First-principles data

crystal  symmetry  theory  remark  energy of mixing from YAlO3 and LuAlO3 in the R-3c structure [meV/atom]
Al2LuYO6  R32  PBE  doubtful: the cell and its end members may not have kept one structure  0.923